DFT results

crystal; symmetry; functional; result
CuSnSb2; I-42d; r2SCAN+rVV10; "interband part of Im ε(ω) at a photon energy of 3 eV 14; interband part of Im ε(ω) at a photon energy of 5 eV 8.1"
Cu2AgAu6; C2/m; DFT (r2SCAN); "interband part of Im ε(ω) at a photon energy of 0.5 eV 53; interband part of Im ε(ω) at a photon energy of 0.75 eV 19; interband part of Im ε(ω) at a photon energy of 1 eV 7.2; interband part of Im ε(ω) at a photon energy of 1.25 eV 3.6; interband part of Im ε(ω) at a photon energy of 1.5 eV 2.2; interband part of Im ε(ω) at a photon energy of 2 eV 5.1"
MgRhGa4; Pmma; DFT (r2SCAN); "interband part of Im ε(ω) at a photon energy of 0.5 eV 33; interband part of Im ε(ω) at a photon energy of 0.75 eV 32; interband part of Im ε(ω) at a photon energy of 1 eV 21; interband part of Im ε(ω) at a photon energy of 1.25 eV 31; interband part of Im ε(ω) at a photon energy of 1.5 eV 35; interband part of Im ε(ω) at a photon energy of 2 eV 36"
PdAg2Bi; F-43m; DFT (r2SCAN); "interband part of Im ε(ω) at a photon energy of 0.5 eV 7.9; interband part of Im ε(ω) at a photon energy of 0.75 eV 23; interband part of Im ε(ω) at a photon energy of 1 eV 56; interband part of Im ε(ω) at a photon energy of 1.25 eV 21; interband part of Im ε(ω) at a photon energy of 1.5 eV 28; interband part of Im ε(ω) at a photon energy of 2 eV 21"
IrCu2Zn; I-4m2; DFT (r2SCAN); "interband part of Im ε(ω) at a photon energy of 3 eV 13; interband part of Im ε(ω) at a photon energy of 5 eV 5.5"
LaTi2Pt2; I4/mmm; DFT (r2SCAN); "interband part of Im ε(ω) at a photon energy of 0.5 eV 31; interband part of Im ε(ω) at a photon energy of 0.75 eV 28; interband part of Im ε(ω) at a photon energy of 1 eV 29; interband part of Im ε(ω) at a photon energy of 1.25 eV 23; interband part of Im ε(ω) at a photon energy of 1.5 eV 23; interband part of Im ε(ω) at a photon energy of 2 eV 20"
La3Pt8Au; R3m; DFT (r2SCAN); "interband part of Im ε(ω) at a photon energy of 0.5 eV 47; interband part of Im ε(ω) at a photon energy of 0.75 eV 36; interband part of Im ε(ω) at a photon energy of 1 eV 26; interband part of Im ε(ω) at a photon energy of 1.25 eV 29; interband part of Im ε(ω) at a photon energy of 1.5 eV 34; interband part of Im ε(ω) at a photon energy of 2 eV 19"
Ca2MgPd3Sb4; P-4m2; DFT (r2SCAN); "interband part of Im ε(ω) at a photon energy of 3 eV 11; interband part of Im ε(ω) at a photon energy of 5 eV 7.5"
Ca2Mg2Cu; Ibam; DFT (r2SCAN); "interband part of Im ε(ω) at a photon energy of 0.5 eV 100; interband part of Im ε(ω) at a photon energy of 0.75 eV 61; interband part of Im ε(ω) at a photon energy of 1 eV 39; interband part of Im ε(ω) at a photon energy of 1.25 eV 20; interband part of Im ε(ω) at a photon energy of 1.5 eV 16; interband part of Im ε(ω) at a photon energy of 2 eV 7.2"
Ca3NiGa3Ge2; P-62m; DFT (r2SCAN); "interband part of Im ε(ω) at a photon energy of 0.5 eV 21; interband part of Im ε(ω) at a photon energy of 0.75 eV 16; interband part of Im ε(ω) at a photon energy of 1 eV 21; interband part of Im ε(ω) at a photon energy of 1.25 eV 33; interband part of Im ε(ω) at a photon energy of 1.5 eV 29; interband part of Im ε(ω) at a photon energy of 2 eV 29"
La2Ni4Zn5; Fmmm; DFT (r2SCAN); "interband part of Im ε(ω) at a photon energy of 3 eV 12; interband part of Im ε(ω) at a photon energy of 5 eV 5.6"
YIrC; P42/mmc; DFT (r2SCAN); "interband part of Im ε(ω) at a photon energy of 3 eV 8.7; interband part of Im ε(ω) at a photon energy of 5 eV 6.0"